Computed values

1. amorphous Si42C10O64 cell representing H-free SiOC with 9 at.% C, reaction Si-C + HBr → Si-Br + H-C of one molecule with one Si-C bond, at one 1.88 Å bond picked for a low transition state, with the attacked Si bonded to 2 O and 2 C, and the leaving C to 4 Si at angles of 87°, 109° and 139° to the bond, with the molecule beside it, before it reacts: r2SCAN+rVV10 (remark: the glass is a bond-switching model) Si···C separation of the attacked centre and the leaving atom 1.88 Å, Si···Br separation of the attacked centre and the guest molecule's Br 4.87 Å, distance between the Br of the molecule and the transferred H 1.43 Å, distance between the leaving C and the transferred H 4.09 Å